{"compound": "gas-phase ligand exchange between SiH(CH3)2(N(CH3)2) and Al(CH3)3 to give Si(CH3)3(N(CH3)2) and AlH(CH3)2", "method": "transition-state theory with Eckart tunneling on r2SCAN-D4//ωB97X-D3(BJ)", "remark": "not checked against measurements", "log₁₀[k∞(100 °C)/(cm³ molec⁻¹ s⁻¹)]": -26.7, "log₁₀[k∞(200 °C)/(cm³ molec⁻¹ s⁻¹)]": -24.7, "log₁₀[k∞(300 °C)/(cm³ molec⁻¹ s⁻¹)]": -23.3, "log₁₀[k∞(400 °C)/(cm³ molec⁻¹ s⁻¹)]": -22.3}
{"compound": "the gas-phase protolysis Pt(MeCp)(CH3)3 + CH3SH → Pt(CH3S)(CH3)3 + MeCpH", "system": "MeCpH: 1-methylcyclopentadiene", "method": "transition-state theory with Eckart tunneling on ωB97M-V//ωB97X-D3(BJ)", "remark": "this method missed its lab check on rates; part of the path wasn't followed, so the barrier may be higher", "log₁₀[k∞(100 °C)/(cm³ molec⁻¹ s⁻¹)]": -23.3, "log₁₀[k∞(200 °C)/(cm³ molec⁻¹ s⁻¹)]": -21.5, "log₁₀[k∞(300 °C)/(cm³ molec⁻¹ s⁻¹)]": -20.4, "log₁₀[k∞(400 °C)/(cm³ molec⁻¹ s⁻¹)]": -19.5}
{"compound": "the gas-phase abstraction Ta(CH3)3Cl2 + O → Ta(CH2)(CH3)2Cl2 + OH", "method": "transition-state theory with Eckart tunneling on PW6B95-D3(BJ)//ωB97X-D3(BJ)", "remark": "not checked against measurements; in ωB97M-V at 300 °C it's limited by collisions, so only an upper bound; overstated, as the saddle lies below the reactants; the pair may be trapped as a complex", "log₁₀[k∞(100 °C)/(cm³ molec⁻¹ s⁻¹)]": -9.2, "log₁₀[k∞(200 °C)/(cm³ molec⁻¹ s⁻¹)]": -9.2, "log₁₀[k∞(300 °C)/(cm³ molec⁻¹ s⁻¹)]": -9.2, "log₁₀[k∞(400 °C)/(cm³ molec⁻¹ s⁻¹)]": -9.1}
{"compound": "homogeneous gas reaction in which ReCl5 and SiH2Cl2 swap ligands to yield ReHCl4 and SiHCl3", "method": "transition-state theory with Eckart tunneling on PW6B95-D3(BJ)//ωB97X-D3(BJ)", "remark": "not checked against measurements; strong spin-orbit coupling is left out", "log₁₀[k∞(100 °C)/(cm³ molec⁻¹ s⁻¹)]": -22.2, "log₁₀[k∞(200 °C)/(cm³ molec⁻¹ s⁻¹)]": -20.7, "log₁₀[k∞(300 °C)/(cm³ molec⁻¹ s⁻¹)]": -19.7, "log₁₀[k∞(400 °C)/(cm³ molec⁻¹ s⁻¹)]": -19.0}
{"compound": "homogeneous gas-phase silylation step SnCl2 + SiH2Cl2 → Sn(SiHCl2)Cl + HCl", "method": "transition-state theory with Eckart tunneling on PW6B95-D3(BJ)//ωB97X-D3(BJ)", "remark": "not checked against measurements", "log₁₀[k∞(100 °C)/(cm³ molec⁻¹ s⁻¹)]": -32.5, "log₁₀[k∞(200 °C)/(cm³ molec⁻¹ s⁻¹)]": -28.7, "log₁₀[k∞(300 °C)/(cm³ molec⁻¹ s⁻¹)]": -26.2, "log₁₀[k∞(400 °C)/(cm³ molec⁻¹ s⁻¹)]": -24.4}
{"compound": "gas-phase ligand exchange Al(CH3CH(CH3)O)(CH3)2 + GeH4 → AlH(CH3)2 + GeH3OCH(CH3)2", "method": "transition-state theory with Eckart tunneling on PW6B95-D3(BJ)//ωB97X-D3(BJ)", "remark": "not checked against measurements; in ωB97M-V at 300 °C it's limited by the products' separation, so only an upper bound", "log₁₀[k∞(100 °C)/(cm³ molec⁻¹ s⁻¹)]": -25.4, "log₁₀[k∞(200 °C)/(cm³ molec⁻¹ s⁻¹)]": -21.7, "log₁₀[k∞(300 °C)/(cm³ molec⁻¹ s⁻¹)]": -19.3, "log₁₀[k∞(400 °C)/(cm³ molec⁻¹ s⁻¹)]": -18.0}
{"compound": "B(CH3)3 + CH3CH2OH → B(CH3)2(OCH2CH3) + CH4 (gas-phase protonolysis)", "method": "transition-state theory with Eckart tunneling on CCSD(T)//ωB97X-D3(BJ)", "remark": "the same calculation in ωB97M-V missed its lab check on rates", "log₁₀[k∞(100 °C)/(cm³ molec⁻¹ s⁻¹)]": -26.2, "log₁₀[k∞(200 °C)/(cm³ molec⁻¹ s⁻¹)]": -23.9, "log₁₀[k∞(300 °C)/(cm³ molec⁻¹ s⁻¹)]": -22.3, "log₁₀[k∞(400 °C)/(cm³ molec⁻¹ s⁻¹)]": -21.2}
{"compound": "gas-phase ligand exchange Hf(N(CH3)2)3Cp + AlH3 → HfH(N(CH3)2)3 + AlH2Cp", "method": "transition-state theory with Eckart tunneling on ωB97M-V//ωB97X-D3(BJ)", "remark": "not checked against measurements; in ωB97M-V at 300 °C it's limited by the products' separation, so only an upper bound; overstated, as the saddle lies below the reactants; the pair may be trapped as a complex", "log₁₀[k∞(100 °C)/(cm³ molec⁻¹ s⁻¹)]": -19.9, "log₁₀[k∞(200 °C)/(cm³ molec⁻¹ s⁻¹)]": -17.2, "log₁₀[k∞(300 °C)/(cm³ molec⁻¹ s⁻¹)]": -15.5, "log₁₀[k∞(400 °C)/(cm³ molec⁻¹ s⁻¹)]": -14.4}
{"compound": "homogeneous gas reaction in which TaH3F2 and SiH4 swap ligands to yield TaH4F and SiH3F", "method": "transition-state theory with Eckart tunneling on r2SCAN-D4//ωB97X-D3(BJ)", "remark": "not checked against measurements", "log₁₀[k∞(100 °C)/(cm³ molec⁻¹ s⁻¹)]": -27.2, "log₁₀[k∞(200 °C)/(cm³ molec⁻¹ s⁻¹)]": -24.3, "log₁₀[k∞(300 °C)/(cm³ molec⁻¹ s⁻¹)]": -22.4, "log₁₀[k∞(400 °C)/(cm³ molec⁻¹ s⁻¹)]": -21.1}
{"compound": "oxidative addition reaction RhH(PF3)3 + NH3 → RhH2(NH2)(PF3)3 in the gas phase", "method": "transition-state theory with Eckart tunneling on r2SCAN-D4//ωB97X-D3(BJ)", "remark": "the same calculation in ωB97M-V missed its lab check on rates; in ωB97M-V at 300 °C it's limited by the product's own Gibbs energy, so only an upper bound; a species has a lower, rearranged form; needs a change of spin, so may be far slower; may be far slower at low pressure; a path in another spin may be far faster; a species is a high-lying triplet, not what would really form", "base-10 logarithm of the bimolecular rate constant in cm³ molecule⁻¹ s⁻¹ for the singlet path at 100 °C in the high-pressure limit": -43.9, "base-10 logarithm of the bimolecular rate constant in cm³ molecule⁻¹ s⁻¹ for the singlet path at 200 °C in the high-pressure limit": -37.0, "base-10 logarithm of the bimolecular rate constant in cm³ molecule⁻¹ s⁻¹ for the singlet path at 300 °C in the high-pressure limit": -32.4, "base-10 logarithm of the bimolecular rate constant in cm³ molecule⁻¹ s⁻¹ for the singlet path at 400 °C in the high-pressure limit": -29.1}
{"compound": "the gas-phase protolysis SnCl4 + CH3CH(CH3)OH → Sn(CH3CH(CH3)O)Cl3 + HCl", "method": "transition-state theory with Eckart tunneling on r2SCAN-D4//ωB97X-D3(BJ)", "remark": "the same calculation in ωB97M-V missed its lab check on rates", "log₁₀[k∞(100 °C)/(cm³ molec⁻¹ s⁻¹)]": -18.8, "log₁₀[k∞(200 °C)/(cm³ molec⁻¹ s⁻¹)]": -18.0, "log₁₀[k∞(300 °C)/(cm³ molec⁻¹ s⁻¹)]": -17.5, "log₁₀[k∞(400 °C)/(cm³ molec⁻¹ s⁻¹)]": -17.1}
{"compound": "gas-phase oxidative addition WCp2 + SiH2Cl2 → WH(SiHCl2)Cp2", "method": "transition-state theory with Eckart tunneling on r2SCAN-D4//ωB97X-D3(BJ)", "remark": "the same calculation in ωB97M-V missed its lab check on rates; part of the path wasn't followed, so the barrier may be higher; needs a change of spin, so may be far slower; overstated, as the saddle lies below the reactants; may be far slower at low pressure; strong spin-orbit coupling is left out", "log10(k∞/cm³ molecule⁻¹ s⁻¹) at 100 °C on the triplet surface": -14.0, "log10(k∞/cm³ molecule⁻¹ s⁻¹) at 200 °C on the triplet surface": -14.2, "log10(k∞/cm³ molecule⁻¹ s⁻¹) at 300 °C on the triplet surface": -14.3, "log10(k∞/cm³ molecule⁻¹ s⁻¹) at 400 °C on the triplet surface": -14.3}
{"compound": "the gas-phase protolysis Al(C2H5)3 + CH3C(O)OH → Al(CH3C(O)O)(C2H5)2 + C2H6", "method": "transition-state theory with Eckart tunneling on r2SCAN-D4//ωB97X-D3(BJ)", "remark": "the same calculation in ωB97M-V missed its lab check on rates; in ωB97M-V at 300 °C it's limited by collisions, so only an upper bound; overstated, as the saddle lies below the reactants", "log₁₀[k∞(100 °C)/(cm³ molec⁻¹ s⁻¹)]": -9.5, "log₁₀[k∞(200 °C)/(cm³ molec⁻¹ s⁻¹)]": -9.4, "log₁₀[k∞(300 °C)/(cm³ molec⁻¹ s⁻¹)]": -9.4, "log₁₀[k∞(400 °C)/(cm³ molec⁻¹ s⁻¹)]": -9.3}
{"compound": "gas-phase ligand exchange Ir(acac)3 + BH3 → IrH(acac)2 + BH2OC(CH3)(CHC(CH3)(O))", "system": "acac: acetylacetonate", "method": "transition-state theory with Eckart tunneling on PW6B95-D3(BJ)//ωB97X-D3(BJ)", "remark": "not checked against measurements", "log₁₀[k∞(100 °C)/(cm³ molec⁻¹ s⁻¹)]": -15.7, "log₁₀[k∞(200 °C)/(cm³ molec⁻¹ s⁻¹)]": -15.2, "log₁₀[k∞(300 °C)/(cm³ molec⁻¹ s⁻¹)]": -14.8, "log₁₀[k∞(400 °C)/(cm³ molec⁻¹ s⁻¹)]": -14.5}
{"compound": "homogeneous gas reaction in which SiHCl3 and SiH4 swap ligands to yield SiH2Cl2 and SiH3Cl", "method": "transition-state theory with Eckart tunneling on ωB97M-V//ωB97X-D3(BJ)", "remark": "not checked against measurements", "log₁₀[k∞(100 °C)/(cm³ molec⁻¹ s⁻¹)]": -39.7, "log₁₀[k∞(200 °C)/(cm³ molec⁻¹ s⁻¹)]": -34.0, "log₁₀[k∞(300 °C)/(cm³ molec⁻¹ s⁻¹)]": -30.2, "log₁₀[k∞(400 °C)/(cm³ molec⁻¹ s⁻¹)]": -27.6}
{"compound": "gas-phase protolysis Si(CH3)(N(CH3)2)(OCH3)2 + CH3OH → Si(N(CH3)2)(OCH3)3 + CH4", "method": "transition-state theory with Eckart tunneling on ωB97M-V//ωB97X-D3(BJ)", "remark": "this method missed its lab check on rates", "log₁₀[k∞(100 °C)/(cm³ molec⁻¹ s⁻¹)]": -38.8, "log₁₀[k∞(200 °C)/(cm³ molec⁻¹ s⁻¹)]": -34.1, "log₁₀[k∞(300 °C)/(cm³ molec⁻¹ s⁻¹)]": -30.9, "log₁₀[k∞(400 °C)/(cm³ molec⁻¹ s⁻¹)]": -28.6}
{"compound": "gas-phase silylation Co(EtCp)2 + SiH4 → Co(EtCp)(SiH3) + EtCpH", "system": "EtCpH: 1-ethylcyclopentadiene", "method": "transition-state theory with Eckart tunneling on PW6B95-D3(BJ)//ωB97X-D3(BJ)", "remark": "not checked against measurements; part of the path wasn't followed, so the barrier may be higher; needs a change of spin, so may be far slower", "log10 k (100 °C, doublet channel, high-pressure limit, k in cm³ molecule⁻¹ s⁻¹)": -32.7, "log10 k (200 °C, doublet channel, high-pressure limit, k in cm³ molecule⁻¹ s⁻¹)": -28.7, "log10 k (300 °C, doublet channel, high-pressure limit, k in cm³ molecule⁻¹ s⁻¹)": -26.0, "log10 k (400 °C, doublet channel, high-pressure limit, k in cm³ molecule⁻¹ s⁻¹)": -24.1}
{"compound": "gas-phase protolysis Cu(iPr-amd) + HN(CH3)2 → Cu(N(CH3)2) + HiPr-amd", "system": "HiPr-amd: N,N'-diisopropylacetamidine, iPr-amd: N,N'-diisopropylacetamidinate", "method": "transition-state theory with Eckart tunneling on r2SCAN-D4//ωB97X-D3(BJ)", "remark": "the same calculation in ωB97M-V missed its lab check on rates; in ωB97M-V at 300 °C it's limited by the products' separation, so only an upper bound; overstated, as the saddle lies below the reactants; the pair may be trapped as a complex", "log₁₀[k∞(100 °C)/(cm³ molec⁻¹ s⁻¹)]": -18.2, "log₁₀[k∞(200 °C)/(cm³ molec⁻¹ s⁻¹)]": -16.1, "log₁₀[k∞(300 °C)/(cm³ molec⁻¹ s⁻¹)]": -14.7, "log₁₀[k∞(400 °C)/(cm³ molec⁻¹ s⁻¹)]": -13.7}
{"compound": "the gas-phase ligand exchange Pt(MeCp)(CH3)3 + SiCl4 → Pt(MeCp)(CH3)2Cl + SiCl3CH3", "method": "transition-state theory with Eckart tunneling on r2SCAN-D4//ωB97X-D3(BJ)", "remark": "not checked against measurements; part of the path wasn't followed, so the barrier may be higher", "log₁₀[k∞(100 °C)/(cm³ molec⁻¹ s⁻¹)]": -39.4, "log₁₀[k∞(200 °C)/(cm³ molec⁻¹ s⁻¹)]": -34.4, "log₁₀[k∞(300 °C)/(cm³ molec⁻¹ s⁻¹)]": -31.1, "log₁₀[k∞(400 °C)/(cm³ molec⁻¹ s⁻¹)]": -28.7}
{"compound": "the gas-phase ligand exchange WH2Cp2 + SiH3N(CH3)2 → WH(N(CH3)2)Cp2 + SiH4", "method": "transition-state theory with Eckart tunneling on r2SCAN-D4//ωB97X-D3(BJ)", "remark": "not checked against measurements; part of the path wasn't followed, so the barrier may be higher", "log₁₀[k∞(100 °C)/(cm³ molec⁻¹ s⁻¹)]": -47.4, "log₁₀[k∞(200 °C)/(cm³ molec⁻¹ s⁻¹)]": -40.8, "log₁₀[k∞(300 °C)/(cm³ molec⁻¹ s⁻¹)]": -36.5, "log₁₀[k∞(400 °C)/(cm³ molec⁻¹ s⁻¹)]": -33.4}
{"compound": "the gas-phase protolysis RuCp2 + CH3CH2OH → Ru(CH3CH2O)Cp + CpH", "method": "transition-state theory with Eckart tunneling on PBE0-D3(BJ)//ωB97X-D3(BJ)", "remark": "the same calculation in ωB97M-V missed its lab check on rates", "log₁₀[k∞(100 °C)/(cm³ molec⁻¹ s⁻¹)]": -42.5, "log₁₀[k∞(200 °C)/(cm³ molec⁻¹ s⁻¹)]": -35.4, "log₁₀[k∞(300 °C)/(cm³ molec⁻¹ s⁻¹)]": -31.5, "log₁₀[k∞(400 °C)/(cm³ molec⁻¹ s⁻¹)]": -28.8}
{"compound": "B(CH3)3 + CH3SH → B(CH3)2(SCH3) + CH4 (gas-phase protonolysis)", "method": "transition-state theory with Eckart tunneling on ωB97M-V//ωB97X-D3(BJ)", "remark": "this method missed its lab check on rates", "log₁₀[k∞(100 °C)/(cm³ molec⁻¹ s⁻¹)]": -27.9, "log₁₀[k∞(200 °C)/(cm³ molec⁻¹ s⁻¹)]": -25.1, "log₁₀[k∞(300 °C)/(cm³ molec⁻¹ s⁻¹)]": -23.3, "log₁₀[k∞(400 °C)/(cm³ molec⁻¹ s⁻¹)]": -21.9}
{"compound": "gas-phase ligand exchange Ni(EtCp)2 + AlCl3 → Ni(EtCp)Cl + Al(EtCp)Cl2", "method": "transition-state theory with Eckart tunneling on ωB97M-V//ωB97X-D3(BJ)", "remark": "not checked against measurements; overstated, as the saddle lies below the reactants", "log₁₀[k∞(100 °C)/(cm³ molec⁻¹ s⁻¹)]": -15.6, "log₁₀[k∞(200 °C)/(cm³ molec⁻¹ s⁻¹)]": -14.1, "log₁₀[k∞(300 °C)/(cm³ molec⁻¹ s⁻¹)]": -13.4, "log₁₀[k∞(400 °C)/(cm³ molec⁻¹ s⁻¹)]": -13.5}
{"compound": "protolysis of Rh(MeCp)(C6H8) with PH3 in the gas phase, yielding Rh(PH2)(C6H8) + MeCpH", "system": "MeCpH: 1-methylcyclopentadiene, chd: 1,3-cyclohexadiene", "method": "transition-state theory with Eckart tunneling on r2SCAN-D4//ωB97X-D3(BJ)", "remark": "the same calculation in ωB97M-V missed its lab check on rates", "log₁₀[k∞(100 °C)/(cm³ molec⁻¹ s⁻¹)]": -29.5, "log₁₀[k∞(200 °C)/(cm³ molec⁻¹ s⁻¹)]": -24.7, "log₁₀[k∞(300 °C)/(cm³ molec⁻¹ s⁻¹)]": -22.2, "log₁₀[k∞(400 °C)/(cm³ molec⁻¹ s⁻¹)]": -20.8}
{"compound": "the gas-phase protolysis SiH2(CH3)(N(CH3)2) + H2 → SiH3N(CH3)2 + CH4", "method": "transition-state theory with Eckart tunneling on CCSD(T)//ωB97X-D3(BJ)", "remark": "the same calculation in ωB97M-V missed its lab check on rates", "log₁₀[k∞(100 °C)/(cm³ molec⁻¹ s⁻¹)]": -50.7, "log₁₀[k∞(200 °C)/(cm³ molec⁻¹ s⁻¹)]": -42.8, "log₁₀[k∞(300 °C)/(cm³ molec⁻¹ s⁻¹)]": -37.6, "log₁₀[k∞(400 °C)/(cm³ molec⁻¹ s⁻¹)]": -33.8}
{"compound": "gas-phase protolysis Si(CH3)3(N(CH3)2) + CH3C(O)OH → Si(CH3)3(OC(CH3)(O)) + HN(CH3)2", "method": "transition-state theory with Eckart tunneling on r2SCAN-D4//ωB97X-D3(BJ)", "remark": "the same calculation in ωB97M-V missed its lab check on rates; overstated, as the saddle lies below the reactants", "log₁₀[k∞(100 °C)/(cm³ molec⁻¹ s⁻¹)]": -17.7, "log₁₀[k∞(200 °C)/(cm³ molec⁻¹ s⁻¹)]": -17.4, "log₁₀[k∞(300 °C)/(cm³ molec⁻¹ s⁻¹)]": -17.2, "log₁₀[k∞(400 °C)/(cm³ molec⁻¹ s⁻¹)]": -17.0}
{"compound": "the gas-phase abstraction Ti(N(CH3)2)2Cl2 + OH → Ti(CH3NCH2)(N(CH3)2)Cl2 + H2O", "method": "transition-state theory with Eckart tunneling on PBE0-D3(BJ)//ωB97X-D3(BJ)", "remark": "not checked against measurements; in ωB97M-V at 300 °C it's limited by collisions, so only an upper bound; overstated, as the saddle lies below the reactants", "log₁₀[k∞(100 °C)/(cm³ molec⁻¹ s⁻¹)]": -9.3, "log₁₀[k∞(200 °C)/(cm³ molec⁻¹ s⁻¹)]": -9.2, "log₁₀[k∞(300 °C)/(cm³ molec⁻¹ s⁻¹)]": -9.2, "log₁₀[k∞(400 °C)/(cm³ molec⁻¹ s⁻¹)]": -9.1}
{"compound": "homogeneous gas reaction in which Mo(CH2CHCH2)4 and SiH2Cl2 swap ligands to yield Mo(CH2CHCH2)3Cl and SiH2ClCH2CHCH2", "method": "transition-state theory with Eckart tunneling on PW6B95-D3(BJ)//ωB97X-D3(BJ)", "remark": "not checked against measurements; part of the path wasn't followed, so the barrier may be higher", "log₁₀[k∞(100 °C)/(cm³ molec⁻¹ s⁻¹)]": -31.5, "log₁₀[k∞(200 °C)/(cm³ molec⁻¹ s⁻¹)]": -27.9, "log₁₀[k∞(300 °C)/(cm³ molec⁻¹ s⁻¹)]": -25.5, "log₁₀[k∞(400 °C)/(cm³ molec⁻¹ s⁻¹)]": -23.8}
{"compound": "Nb(CH3O)5 + N2H4 → Nb(NH2NH)(CH3O)4 + CH3OH (gas-phase protonolysis)", "method": "transition-state theory with Eckart tunneling on PW6B95-D3(BJ)//ωB97X-D3(BJ)", "remark": "the same calculation in ωB97M-V missed its lab check on rates", "log₁₀[k∞(100 °C)/(cm³ molec⁻¹ s⁻¹)]": -18.2, "log₁₀[k∞(200 °C)/(cm³ molec⁻¹ s⁻¹)]": -17.6, "log₁₀[k∞(300 °C)/(cm³ molec⁻¹ s⁻¹)]": -17.1, "log₁₀[k∞(400 °C)/(cm³ molec⁻¹ s⁻¹)]": -16.7}
{"compound": "Pt(CH3O)F5 + CH3OH → Pt(CH3O)2F4 + HF (gas-phase protonolysis)", "method": "transition-state theory with Eckart tunneling on ωB97M-V//ωB97X-D3(BJ)", "remark": "this method missed its lab check on rates; a species has a lower, rearranged form; one step's saddle wasn't found in DFT; overstated, as the saddle lies below the reactants; strong spin-orbit coupling is left out", "log₁₀[k∞(100 °C)/(cm³ molec⁻¹ s⁻¹)]": -12.3, "log₁₀[k∞(200 °C)/(cm³ molec⁻¹ s⁻¹)]": -12.6, "log₁₀[k∞(300 °C)/(cm³ molec⁻¹ s⁻¹)]": -12.8, "log₁₀[k∞(400 °C)/(cm³ molec⁻¹ s⁻¹)]": -12.9}
{"compound": "gas-phase protolysis Ti(N(CH3)2)2Cl2 + HCOOH → Ti(N(CH3)2)2(HCOO)Cl + HCl", "method": "transition-state theory with Eckart tunneling on ωB97M-V//ωB97X-D3(BJ)", "remark": "this method missed its lab check on rates; a lower saddle may exist", "log₁₀[k∞(100 °C)/(cm³ molec⁻¹ s⁻¹)]": -16.2, "log₁₀[k∞(200 °C)/(cm³ molec⁻¹ s⁻¹)]": -16.0, "log₁₀[k∞(300 °C)/(cm³ molec⁻¹ s⁻¹)]": -15.9, "log₁₀[k∞(400 °C)/(cm³ molec⁻¹ s⁻¹)]": -15.7}
{"compound": "Ti(OH)Cl3 + H2O → Ti(OH)2Cl2 + HCl (gas-phase protonolysis)", "method": "transition-state theory with Eckart tunneling on r2SCAN-D4//ωB97X-D3(BJ)", "remark": "the same calculation in ωB97M-V missed its lab check on rates", "log₁₀[k∞(100 °C)/(cm³ molec⁻¹ s⁻¹)]": -17.7, "log₁₀[k∞(200 °C)/(cm³ molec⁻¹ s⁻¹)]": -16.9, "log₁₀[k∞(300 °C)/(cm³ molec⁻¹ s⁻¹)]": -16.4, "log₁₀[k∞(400 °C)/(cm³ molec⁻¹ s⁻¹)]": -15.9}